First-principles data

Formula & Symmetry & Case & Functional & Result \\
\hline
(10$\bar{1}$0) La$_{14}$Ti$_{12}$O$_{45}$ surface & P$\bar{3}$ & - & r2SCAN & γ$_{surf}$ 1.25 J m-2 \\
W$_4$Cu$_2$Ga$_7$Al$_2$Ge & P$\bar{4}$2m & - & r2SCAN & incompressibility 173 GPa \\
Hg$_5$S$_4$O$_{14}$ & C2 & - & HSE06 & computed E$_g$ (direct) 3.49 eV; computed E$_{gap}$ with SO coupling 3.42 eV \\
Y4In2O9 & Cmc21 & - & HSE06 & formation energy from the elements -2.99 eV per atom \\
Ti$_3$VRu & R3m & - & r²SCAN, from the Fermi surface & mean plasma frequency 2.58 eV \\
Ag$_2$Ti$_2$VO$_6$(PO$_4$) & Pna2$_1$ & (201) face & r²SCAN+rVV10 & γ$_{surf}$ 0.83 J m-2 \\
half-Heusler TiNiSn & - & - & r²SCAN's bands fitted to HSE06's (with spin-orbit coupling) & bandgap of the input band structure (HSE06 with SOC) 0.60 eV \\
Sc$_6$SeS$_5$ & P$\bar{3}$m1 & - & r2SCAN & cell volume per atom 18.1 A^3/atom \\
IrBe & Pm$\bar{3}$m & - & G₀W₀@r²SCAN & hot-electron lifetime at 2 eV (G0W0) 8.0 fs; electron IMFP at 2 eV (G0W0) 8.8 nm; electron IMFP at 5 eV (G0W0) 3.2 nm; hot-hole lifetime at 2 eV (G0W0) 2.9 fs; G0W0 hole inelastic mean free path at 2 eV 1.7 nm \\
AgCuIn$_2$S$_4$ & P2$_1$ & - & r2SCAN & incompressibility 65 GPa \\
ZrMoC$_2$ & R$\bar{3}$m & - & PBEsol & cell volume per atom 11.2 A^3/atom \\
MgZnO$_2$ & P$\bar{4}$m2 & temperature: 300 & Boltzmann equation in PBEsol & average lattice thermal conductivity at 300 K from the Boltzmann transport equation (PBEsol) 38.87 W m-1 K-1; smallest eigenvalue of κ$_{lat}$ (PBEsol, phonon BTE, T = 300 K) 30.68 W m-1 K-1; ratio of highest to lowest directional lattice thermal conductivity at 300 K from the Boltzmann transport equation with PBEsol 1.40; PBEsol-BTE average phonon linewidth normalized by frequency at 300 K 0.90 %; κ$_C$/(κ$_P$ + κ$_C$) at T = 300 K (PBEsol phonon BTE) 0.36 % \\